First-principles data

formula, symmetry, method, average distance from the Al site to its 4 nearest neighbors [angstrom]
Al₃Tl₂P₃S₃, #6, HSE06, 2.344